Calculated properties

PdKCsH2 (space group #107), (1 1 0) face, slab thickness = 9.0 Å by HLE17 → electron affinity 1.6 eV
SnCaF6 (space group #225), (0 0 1) face, slab thickness = 4.2 Å by HSE → electron affinity 2.9 eV
GaCrAg2F8 (space group #65), (0 1 0) face, slab thickness = 7.6 Å by r²SCAN → electron affinity 4.4 eV
Al3GaBAs5 (space group #44), (1 0 0) face, slab thickness = 3.9 Å by HSE12s → electron affinity 3.7 eV
HgCd2SeTe2 (space group #36), (0 1 0) face, slab thickness = 11.7 Å by r²SCAN → electron affinity 4.3 eV
Cs2CdAsH (space group P21/m), (010) surface, 4.5 Å film by GGA-PBEsol → electron affinity 1.5 eV
SrMn2F6 (space group P-31m), (10-11) surface, 14.0 Å film by HSE → electron affinity 2.0 eV
RhZrAs (space group #216), (1 1 0) face, slab thickness = 10.7 Å by WC → electron affinity 3.7 eV
GaP (space group P42/mnm), (001) surface, 7.7 Å film by HSE12s → electron affinity 3.8 eV [experiment: GaP (F-43m): electron affinity = 4 eV (300 K)]
YCuSe2 (space group P3m1), (11-20) surface, 8.1 Å film by GGA-PBEsol → electron affinity 3.3 eV
VCuRb2S4 (space group #70), (0 1 0) face, slab thickness = 6.6 Å by HSE → electron affinity 2.5 eV
OsCuSr2O6 (space group #87), (1 0 0) face, slab thickness = 5.3 Å by HSE → electron affinity 3.8 eV